Calculated properties

Sc<sub>3</sub>Ag<sub>2</sub>Zn<sub>3</sub> (No. 189) | r2SCAN | nearest neighbours (Zn–Zn): 2.69 Å | nearest neighbours (Ag–Zn): 2.75 Å | nearest neighbours (Sc–Ag): 2.82 Å
LaPtGa<sub>2</sub>Al (No. 44) | r2SCAN | energy of formation: -0.95 eV per atom
Mg<sub>6</sub>CuAg<sub>5</sub> (No. 65) | r2SCAN | unscreened plasma energy of free electrons: 8.08 eV | least unscreened plasma energy over polarisations: 7.83 eV | lowest plasmon: 8.46 eV | plasmonic quality −ε1/ε2 at 633 nm: 0.55 | sunlight absorbed by an opaque piece: 18 % | daylight through a 10 nm film: 20 %
Pa<sub>2</sub>Os<sub>2</sub>In (No. 127) | r2SCAN | resistivity times mean free path along worst axis: 18.1 ×10⁻¹⁶ Ω m²
LaEuBr4 (C2/c) | HSE06 | theoretical band gap: 0.00 eV
YAsO<sub>4</sub> (No. 14) | r2SCAN | mean electron mass: 0.51 electron masses
C<sub>14</sub>H<sub>26</sub>Mo<sub>2</sub>N<sub>3</sub>NaO<sub>17</sub> (No. 1) | r2SCAN+U+rVV10 | field gradient Vzz (Na): 0.70 ×10²¹ V/m² | field gradient's asymmetry (Na): 0.76 | quadrupole coupling size (Na): 1.75 MHz | highest NQR line (Na): 0.958 MHz
SrCr3(P2O7)2 (P21/c) | r2SCAN+U | mean electron mass: 29.00 electron masses
KFe(HSO<sub>4</sub>)(SO<sub>4</sub>)·2H<sub>2</sub>O (No. 1) | r2SCAN+U shifted to the HSE06 gap | refractive index at 589 nm (at 40° from c): 1.57 | refractive index at 589 nm (at 30° from a): 1.59 | refractive index at 589 nm (at 32° from b): 1.59
Ni<sub>9</sub>O<sub>10</sub> (No. 2) | r2SCAN+U | elastic constant (C45): 1.6 GPa | elastic constant (C46): 10.6 GPa | elastic constant (C56): -1.8 GPa
Na<sub>6</sub>ZnSn<sub>2</sub> (No. 12) | r2SCAN + SOC | valence spin splitting: 0.00 meV | valence spin splitting coefficient α: 0.00 eV Å | conduction spin splitting: 0.00 meV | conduction spin splitting coefficient α: 0.00 eV Å
Cs<sub>3</sub>Cu<sub>3</sub>As<sub>2</sub> (No. 166) | r2SCAN+rVV10 shifted to the HSE06 gap | refractive index at 589 nm (across c): 3.15 | refractive index at 589 nm (along c): 2.96
RbCaAlTe3 (Cmcm) | r2SCAN+rVV10 | quadrupole coupling size (Ca): 1.36 MHz | highest NQR line (Ca): 0.288 MHz | field gradient Vzz (Al): -2.45 ×10²¹ V/m² | field gradient's asymmetry (Al): 0.49 | quadrupole coupling size (Al): 8.69 MHz | highest NQR line (Al): 2.50 MHz
Tm<sub>6</sub>UO<sub>12</sub> (No. 148) | r2SCAN | bulk modulus: 158 GPa
Sr2CuGa (P21/m) | r2SCAN | resistivity times mean free path along worst axis: 96.1 ×10⁻¹⁶ Ω m²
Cu<sub>2</sub>CoFe<sub>3</sub>(PO<sub>4</sub>)<sub>6</sub> (No. 146) | r2SCAN+U | electron density of states mass: 7.9 m_e | effective density of conduction states at 300 K: 5.5e+20 per cm³ | distance to the next conduction band of its spin: 0.00 eV | distance to the conduction bottom of the other spin: 0.04 eV | hole mass: 3.0 m_e | hole density of states mass: 4.3 m_e
Cs<sub>6</sub>SrBr<sub>8</sub> (No. 148) | r2SCAN+rVV10 | bulk over shear modulus: 3.12 | longitudinal sound speed: 2.35 km/s | transverse sound speed: 1.11 km/s | mean sound speed: 1.25 km/s | Debye temperature: 106 K | minimum lattice thermal conductivity: 0.21 W/(m K)
VCu<sub>5</sub>Al<sub>2</sub> (No. 123) | r2SCAN + SOC | magnetic anisotropy constant: -0.042 MJ/m³ | magnetic anisotropy energy: -0.027 meV per magnetic atom
AuIn<sub>5</sub>Te<sub>8</sub> (No. 111) | r2SCAN+rVV10 | energy of formation: -0.38 eV per atom
Pb<sub>2</sub>Pd(SeO<sub>3</sub>)<sub>2</sub>Cl<sub>2</sub> (No. 14) | r2SCAN | electron density of states mass: 1.8 m_e | effective density of conduction states at 300 K: 6e+19 per cm³ | distance to the next conduction band: 0.10 eV | hole mass: 1.9 m_e | hole density of states mass: 1.7 m_e | effective density of valence states at 300 K: 5.7e+19 per cm³
Sc<sub>3</sub>Mn<sub>3</sub>Al<sub>7</sub>Si<sub>5</sub> (No. 194) | r2SCAN | shear modulus: 111 GPa | Young's modulus: 257 GPa | Poisson ratio: 0.16 | density: 3.95 g/cm³ | hydrostatic bulk modulus: 126 GPa | universal anisotropy index: 0.01
YbNiAl<sub>2</sub> (No. 63) | r2SCAN | states at the Fermi level: 1.26 per eV per atom
BaPr<sub>2</sub>CoS<sub>5</sub> (No. 140) | r2SCAN (remark: 4f levels left out; 4f moments left out) | gap slope with pressure: -35.7 meV/GPa | theoretical gap slope with log volume: 2.34 eV | theoretical least direct gap slope with log volume: 1.90 eV | log moment slope with log volume: 0.14 | hydrostatic bulk modulus: 65.7 GPa
Rh5Pt (P4/mmm) | r2SCAN | plasma frequency: 8.59 eV | rms Fermi velocity: 5.40 ×10⁵ m/s | resistivity times mean free path: 3.84 ×10⁻¹⁶ Ω m² | lowest plasma frequency: 8.14 eV | highest plasma frequency: 8.80 eV | resistivity times mean free path along best axis: 3.59 ×10⁻¹⁶ Ω m²